Computed values

With GFN1-xTB (tight binding), we obtain for silver zinc iodide (Ag<sub>2</sub>ZnI<sub>4</sub>) [I-4] a Debye temperature from elastic wave velocities of 118.3 K.

With DFT (PBEsol), we obtain for KRbS [F-43m] a formation enthalpy of -1.06 eV/atom.

Calculations on LaNiGe [I41md] (on the lattice of LaIrGe) with DFT (r2SCAN) yield an average distance from each atom to its closest neighbor of 2.663 Å and an average Ni-site bond length (3 nearest neighbors) of 2.450 Å.

Calculations on Ga<sub>3</sub>PSb<sub>2</sub> [I-4m2] (pressure: 0.5 GPa) with DFT (PBEsol) yield a mean atomic volume of 25.3 Å³ per atom.

With DFT (PBEsol), we obtain for Au<sub>2</sub>Pd<sub>2</sub>Mo [P-3m1] a compression modulus of 196 GPa.

Calculations on Ga<sub>2</sub>ZrHf<sub>5</sub>N<sub>2</sub> [Amm2] (at the lattice parameters of ZrV<sub>5</sub>Ga<sub>2</sub>N<sub>2</sub>) with PET-MAD-S 1.6 (machine-learned potential) (remark: without LO-TO splitting) yield a highest phonon wavenumber at q = 0 (without LO–TO splitting) of 785 1/cm.

Calculations on VKCl<sub>6</sub> [R-3] with DFT (r2SCAN) (remark: doubtful) yield a CBM effective mass of 3.50 m0.

With MS-PBEl, we obtain for WPt3Cu2 [P4/mmm] a formation enthalpy of -0.24 eV/atom.

With DFT (r2SCAN), we obtain for Al<sub>2</sub>InNAs<sub>2</sub> [P3m1] a cell length a of 3.859 Å, a unit-cell parameter c of 9.370 Å, a ρ<sub>calc</sub> of 4.572 g/cm^3, an average distance from each atom to its closest neighbor of 2.210 Å, a shortest In–neighbor distance in the first coordination shell of 2.313 Å and a longest In bond length in the first coordination shell of 2.313 Å.

Calculations on MoW<sub>2</sub>Ta<sub>2</sub> [I4mm] (+3% [100] uniaxial strain, lateral dimensions fixed) with EAM (force field) yield a strain energy per atom of 15.96 meV atom⁻¹ and a σ<sub>uniaxial</sub> (tensile > 0) of 9.872 GPa.

With DFT (PBEsol), we obtain for ordered Hf<sub>0.25</sub>Ti<sub>0.75</sub>P [Pm-3m] a D(E) averaged from about 0.2 eV below to about 0.2 eV above E<sub>F</sub> of 0.589 states/eV per atom.

With r2SCAN+D3(BJ), we obtain for AlTeAt [P-1] a ρ<sub>calc</sub> of 5.341 g/cm^3, an average distance from each atom to its closest neighbor of 2.615 Å and a mean nearest-neighbour (NN) distance of tellurium for a coordination number of 3 of 2.676 Å.